DFT results

Task: estimate the HSEsol result for BaBiCl₅ (barium bismuth chloride) (C2/c) (nonmagnetic calculation).
Answer: formation energy per atom -1.74 eV/atom

Task: estimate the r2SCAN meta-GGA result for Sc4ZrNb5InC8 (P2/m).
Answer: formation energy per atom -0.69 eV/atom

Task: estimate the r2SCAN meta-GGA result for Ag₂MgSn₃Se₄S₄ (C2/m).
Answer: formation energy per atom -0.57 eV/atom

Q: What does DFT (PBEsol) give for CsNiV₃O₉ (cesium nickel vanadium oxide) (P-6c2)?
A: The formation energy per atom is -2.16 eV/atom.

Q: What does r2SCAN meta-GGA give for the Li-Ni-Al compound Li₂Ni₂Al₃ (I4/mmm)?
A: The formation energy per atom is -0.44 eV/atom.

Q: What does r2SCAN meta-GGA give for Na₂SrAl₂SiO₄(PO₄)₂ (I4₁/acd)?
A: The formation energy per atom is -2.85 eV/atom.

Q: What does r2SCAN meta-GGA give for LiGe2SiP3 (Pmc21)?
A: The formation energy per atom is -0.28 eV/atom.

Task: estimate the r2SCAN meta-GGA result for Ag₃BiCu₃O₈ (silver bismuth copper oxide) (R-3m).
Answer: formation energy per atom -0.54 eV/atom

Q: What does r2SCAN meta-GGA give for Ta₃V₂B₁₂ (tantalum vanadium boride) (P6/mmm)?
A: The formation energy per atom is -0.59 eV/atom.

Task: estimate the r2SCAN meta-GGA result for MgRuRhIrGeSi (Pnma).
Answer: formation energy per atom -0.52 eV/atom

Q: What does r2SCAN meta-GGA give for CsPd₃S₄ (cesium palladium sulfide) (P6/mmm)?
A: The formation energy per atom is -0.60 eV/atom.

Task: estimate the HSE06 hybrid DFT result for NaMn₁₁Ge₁₁O₃₃(CO₃) (P1).
Answer: formation energy per atom -1.80 eV/atom

Q: What does r2SCAN meta-GGA give for the Co-Cu compound Co₃Cu₄ (I4/mmm)?
A: The formation energy per atom is 0.05 eV/atom.

Task: estimate the r2SCAN+rVV10 result for Ag₄Mg₁₃In₂GeTe₂₀ (I-4).
Answer: formation energy per atom -0.70 eV/atom

Task: estimate the r2SCAN meta-GGA result for Na₃LiMg(SO₄)₃ (Ia-3).
Answer: formation energy per atom -2.00 eV/atom

Task: estimate the r2SCAN meta-GGA result for the Nb-Re compound Nb₄Re (I4/m).
Answer: formation energy per atom -0.18 eV/atom

Q: What does r2SCAN+rVV10 give for Cd3Zn2TeSe4 (Imm2)?
A: The formation energy per atom is -0.70 eV/atom.

Task: estimate the r2SCAN+rVV10 result for K₂PdAs₂ (potassium palladium arsenide) (Cmcm).
Answer: formation energy per atom -0.59 eV/atom

Q: What does r2SCAN meta-GGA give for B19 WIr?
A: The formation energy per atom is -0.30 eV/atom.

Task: estimate the r2SCAN+U result for Y3Fe3Sc2O12 (Ia-3d).
Answer: formation energy per atom -3.13 eV/atom

Q: What does HSE06 hybrid DFT give for Zn₂SnSiN₄ (Pmn2₁)?
A: The formation energy per atom is -0.41 eV/atom.

Task: estimate the r2SCAN meta-GGA result for NaHf₄Nb₆Sn₄C₈ (P2/m).
Answer: formation energy per atom -0.67 eV/atom

Q: What does r2SCAN meta-GGA give for Mn₅Ge (manganese germanide) (Cmmm)?
A: The formation energy per atom is -0.09 eV/atom.

Task: estimate the r2SCAN+rVV10 result for NbVO₅ (niobium vanadium oxide) (Pnma).
Answer: formation energy per atom -2.71 eV/atom

Q: What does r2SCAN+rVV10 give for W₃Te₃Se (R-3)?
A: The formation energy per atom is -0.13 eV/atom.

Task: estimate the r2SCAN0 result for SrSc₇In₇HfF₄₈ (P1).
Answer: formation energy per atom -3.71 eV/atom

Q: What does r2SCAN meta-GGA give for NaY₂Se₃ (sodium yttrium selenide) (P6₃/mmc)?
A: The formation energy per atom is -1.98 eV/atom.

Task: estimate the r2SCAN meta-GGA result for Cd₄PtO₆ (cadmium platinum oxide) (R-3c).
Answer: formation energy per atom -1.00 eV/atom

Task: estimate the r2SCAN meta-GGA result for MgSc₈In₂₂TcS₄₈ (R3).
Answer: formation energy per atom -1.09 eV/atom

Task: estimate the r2SCAN meta-GGA result for Li₁₁Ti₅O₁₆ (lithium titanium oxide) (P-1).
Answer: formation energy per atom -2.77 eV/atom

Q: What does r2SCAN meta-GGA give for thallium(I) hexafluorosilicate (P-3m1)?
A: The formation energy per atom is -2.87 eV/atom.

Q: What does r2SCAN meta-GGA give for CeB (Cmcm) (no spin)?
A: The formation energy per atom is -0.33 eV/atom.